Calculations on BiSr4AsO [I4mm] with r2SCAN+rVV10 yield a F_vib(50 K) of 24 meV per atom, a F_vib(100 K) of 18 meV per atom, a F_vib(200 K) of -7 meV per atom, a F_vib(298 K) of -44 meV per atom, a F_vib(600 K) of -201 meV per atom and a F_vib(1000 K) of -468 meV per atom.
With DFT (r2SCAN), we obtain for CrN2 [P-6m2] a F_vib(50 K) of 113 meV per atom, a F_vib(100 K) of 112 meV per atom, a F_vib(200 K) of 110 meV per atom, a F_vib(298 K) of 104 meV per atom, a F_vib(600 K) of 60 meV per atom and a F_vib(1000 K) of -49 meV per atom.
Calculations on Zr6CuBi2 [P-62m] with DFT (r2SCAN) yield a F_vib(50 K) of 26 meV per atom, a F_vib(100 K) of 21 meV per atom, a F_vib(200 K) of 0.0 meV per atom, a F_vib(298 K) of -33 meV per atom, a F_vib(600 K) of -178 meV per atom and a F_vib(1000 K) of -430 meV per atom.
Calculations on MgSr2SbAs [Cmc2_1] with r2SCAN+rVV10 yield a F_vib(50 K) of 24 meV per atom, a F_vib(100 K) of 19 meV per atom, a F_vib(200 K) of -4 meV per atom, a F_vib(298 K) of -39 meV per atom, a F_vib(600 K) of -190 meV per atom and a F_vib(1000 K) of -450 meV per atom.
With r2SCAN+rVV10, we obtain for AuLaTe2 [Pbcm] a F_vib(50 K) of 15 meV per atom, a F_vib(100 K) of 7 meV per atom, a F_vib(200 K) of -26 meV per atom, a F_vib(298 K) of -70 meV per atom, a F_vib(600 K) of -251 meV per atom and a F_vib(1000 K) of -551 meV per atom.
With r2SCAN+U, we obtain for Ni2FeNbO6 [R3] a F_vib(50 K) of 66 meV per atom, a F_vib(100 K) of 65 meV per atom, a F_vib(200 K) of 58 meV per atom, a F_vib(298 K) of 43 meV per atom, a F_vib(600 K) of -39 meV per atom and a F_vib(1000 K) of -203 meV per atom.
With r2SCAN+rVV10, we obtain for MgAl2Cl8 [C2/c] a F_vib(50 K) of 40 meV per atom, a F_vib(100 K) of 35 meV per atom, a F_vib(200 K) of 16 meV per atom, a F_vib(298 K) of -12 meV per atom, a F_vib(600 K) of -141 meV per atom and a F_vib(1000 K) of -369 meV per atom.
Calculations on Mn(AsF6)2 [I-42d] with r2SCAN+U yield a F_vib(50 K) of 62 meV per atom, a F_vib(100 K) of 59 meV per atom, a F_vib(200 K) of 46 meV per atom, a F_vib(298 K) of 26 meV per atom, a F_vib(600 K) of -74 meV per atom and a F_vib(1000 K) of -262 meV per atom.
With DFT (r2SCAN), we obtain for Ta2AlO6 [P4_2/mnm] a F_vib(50 K) of 74 meV per atom, a F_vib(100 K) of 73 meV per atom, a F_vib(200 K) of 66 meV per atom, a F_vib(298 K) of 52 meV per atom, a F_vib(600 K) of -25 meV per atom and a F_vib(1000 K) of -182 meV per atom.
Calculations on NaPO3 [P-1] with DFT (r2SCAN) yield a F_vib(50 K) of 89 meV per atom, a F_vib(100 K) of 87 meV per atom, a F_vib(200 K) of 78 meV per atom, a F_vib(298 K) of 63 meV per atom, a F_vib(600 K) of -17 meV per atom and a F_vib(1000 K) of -174 meV per atom.
With r2SCAN+rVV10, we obtain for Al2Sr3As4 [C2/c] a F_vib(50 K) of 30 meV per atom, a F_vib(100 K) of 26 meV per atom, a F_vib(200 K) of 5 meV per atom, a F_vib(298 K) of -26 meV per atom, a F_vib(600 K) of -165 meV per atom and a F_vib(1000 K) of -408 meV per atom.
Calculations on RbInSe2O6 [Pnma] with DFT (r2SCAN) yield a F_vib(50 K) of 61 meV per atom, a F_vib(100 K) of 57 meV per atom, a F_vib(200 K) of 43 meV per atom, a F_vib(298 K) of 21 meV per atom, a F_vib(600 K) of -85 meV per atom and a F_vib(1000 K) of -280 meV per atom.
With r2SCAN+rVV10, we obtain for Ba4OBr6 [P6_3mc] a F_vib(50 K) of 19 meV per atom, a F_vib(100 K) of 11 meV per atom, a F_vib(200 K) of -19 meV per atom, a F_vib(298 K) of -61 meV per atom, a F_vib(600 K) of -234 meV per atom and a F_vib(1000 K) of -522 meV per atom.
Calculations on Ni2MgP [Pnma] with DFT (r2SCAN) yield a F_vib(50 K) of 43 meV per atom, a F_vib(100 K) of 41 meV per atom, a F_vib(200 K) of 29 meV per atom, a F_vib(298 K) of 7 meV per atom, a F_vib(600 K) of -102 meV per atom and a F_vib(1000 K) of -305 meV per atom.
With DFT (r2SCAN), we obtain for Pt2Mn [I4_1/amd] a F_vib(50 K) of 26 meV per atom, a F_vib(100 K) of 22 meV per atom, a F_vib(200 K) of 0.0 meV per atom, a F_vib(298 K) of -32 meV per atom, a F_vib(600 K) of -176 meV per atom and a F_vib(1000 K) of -426 meV per atom.
Calculations on PrTlTe2 [R-3m] with r2SCAN+rVV10 yield a F_vib(50 K) of 13 meV per atom, a F_vib(100 K) of 3 meV per atom, a F_vib(200 K) of -33 meV per atom, a F_vib(298 K) of -80 meV per atom, a F_vib(600 K) of -271 meV per atom and a F_vib(1000 K) of -584 meV per atom.
With r2SCAN+rVV10, we obtain for CuYCaTe3 [P2_1/m] a F_vib(50 K) of 20 meV per atom, a F_vib(100 K) of 14 meV per atom, a F_vib(200 K) of -13 meV per atom, a F_vib(298 K) of -52 meV per atom, a F_vib(600 K) of -214 meV per atom and a F_vib(1000 K) of -490 meV per atom.
With DFT (r2SCAN), we obtain for GaAg2SbS4 [Pmn2_1] a F_vib(50 K) of 30 meV per atom, a F_vib(100 K) of 24 meV per atom, a F_vib(200 K) of 1 meV per atom, a F_vib(298 K) of -33 meV per atom, a F_vib(600 K) of -179 meV per atom and a F_vib(1000 K) of -431 meV per atom.
Calculations on Ho2CuS2O14Te2 [P-1] with DFT (r2SCAN) yield a F_vib(50 K) of 79 meV per atom, a F_vib(100 K) of 77 meV per atom, a F_vib(200 K) of 67 meV per atom, a F_vib(298 K) of 50 meV per atom, a F_vib(600 K) of -37 meV per atom and a F_vib(1000 K) of -204 meV per atom.
Calculations on In2SiS3 [P-1] with r2SCAN+rVV10 yield a F_vib(50 K) of 35 meV per atom, a F_vib(100 K) of 29 meV per atom, a F_vib(200 K) of 4 meV per atom, a F_vib(298 K) of -30 meV per atom, a F_vib(600 K) of -176 meV per atom and a F_vib(1000 K) of -427 meV per atom.
Calculations on Mo3V [Fm-3m] with DFT (r2SCAN) yield a F_vib(50 K) of 40 meV per atom, a F_vib(100 K) of 38 meV per atom, a F_vib(200 K) of 25 meV per atom, a F_vib(298 K) of 3 meV per atom, a F_vib(600 K) of -108 meV per atom and a F_vib(1000 K) of -314 meV per atom.
Calculations on Bi2Mn2Ca [P-3m1] with r2SCAN+rVV10 yield a F_vib(50 K) of 21 meV per atom, a F_vib(100 K) of 14 meV per atom, a F_vib(200 K) of -13 meV per atom, a F_vib(298 K) of -52 meV per atom, a F_vib(600 K) of -215 meV per atom and a F_vib(1000 K) of -491 meV per atom.
Calculations on W2SmTlO8 [C2/c] with DFT (r2SCAN) yield a F_vib(50 K) of 65 meV per atom, a F_vib(100 K) of 62 meV per atom, a F_vib(200 K) of 50 meV per atom, a F_vib(298 K) of 29 meV per atom, a F_vib(600 K) of -69 meV per atom and a F_vib(1000 K) of -255 meV per atom.
Calculations on InCdAgS3 [Cm] with r2SCAN+rVV10 yield a F_vib(50 K) of 31 meV per atom, a F_vib(100 K) of 24 meV per atom, a F_vib(200 K) of 1 meV per atom, a F_vib(298 K) of -33 meV per atom, a F_vib(600 K) of -180 meV per atom and a F_vib(1000 K) of -434 meV per atom.
With DFT (r2SCAN), we obtain for CrNdGe3 [P6_3/mmc] a F_vib(50 K) of 28 meV per atom, a F_vib(100 K) of 24 meV per atom, a F_vib(200 K) of 3 meV per atom, a F_vib(298 K) of -28 meV per atom, a F_vib(600 K) of -168 meV per atom and a F_vib(1000 K) of -414 meV per atom.
Calculations on CoMnSe2 [P-4m2] with r2SCAN+rVV10 yield a F_vib(50 K) of 27 meV per atom, a F_vib(100 K) of 22 meV per atom, a F_vib(200 K) of 0.0 meV per atom, a F_vib(298 K) of -34 meV per atom, a F_vib(600 K) of -179 meV per atom and a F_vib(1000 K) of -432 meV per atom.
Calculations on In2ScBiO6 [R3] with DFT (r2SCAN) yield a F_vib(50 K) of 56 meV per atom, a F_vib(100 K) of 54 meV per atom, a F_vib(200 K) of 43 meV per atom, a F_vib(298 K) of 24 meV per atom, a F_vib(600 K) of -74 meV per atom and a F_vib(1000 K) of -259 meV per atom.
Calculations on Cd2GeSiP4 [I-4] with DFT (r2SCAN) yield a F_vib(50 K) of 45 meV per atom, a F_vib(100 K) of 41 meV per atom, a F_vib(200 K) of 26 meV per atom, a F_vib(298 K) of 1 meV per atom, a F_vib(600 K) of -114 meV per atom and a F_vib(1000 K) of -326 meV per atom.
Calculations on TlHP2O7 [P21/c] with DFT (r2SCAN) yield a F_vib(50 K) of 110 meV per atom, a F_vib(100 K) of 108 meV per atom, a F_vib(200 K) of 98 meV per atom, a F_vib(298 K) of 82 meV per atom, a F_vib(600 K) of 5 meV per atom and a F_vib(1000 K) of -147 meV per atom.
Calculations on Co2GeO3 [P-1] with r2SCAN+U yield a F_vib(50 K) of 56 meV per atom, a F_vib(100 K) of 55 meV per atom, a F_vib(200 K) of 43 meV per atom, a F_vib(298 K) of 24 meV per atom, a F_vib(600 K) of -73 meV per atom and a F_vib(1000 K) of -258 meV per atom.
With DFT (r2SCAN), we obtain for Cu3N [Pm-3m] a F_vib(50 K) of 48 meV per atom, a F_vib(100 K) of 45 meV per atom, a F_vib(200 K) of 27 meV per atom, a F_vib(298 K) of 0.0 meV per atom, a F_vib(600 K) of -121 meV per atom and a F_vib(1000 K) of -338 meV per atom.
With DFT (r2SCAN), we obtain for Ta7LuO19 [P-6c2] a F_vib(50 K) of 70 meV per atom, a F_vib(100 K) of 68 meV per atom, a F_vib(200 K) of 58 meV per atom, a F_vib(298 K) of 41 meV per atom, a F_vib(600 K) of -47 meV per atom and a F_vib(1000 K) of -217 meV per atom.